DFT results

crystal  symmetry  method  minimum first-shell distance around Pd [Å]  longest Pd bond length in the first coordination shell [Å]
PtPdIn  #12  r2SCAN meta-GGA  2.743  3.027
Cs3RbPd2Te4  C2  r2SCAN meta-GGA  2.669  2.684
PdAu4Sn  #12  r2SCAN meta-GGA  2.831  3.022
PdNiTe4  #10  r2SCAN+D3(BJ)  2.692  2.704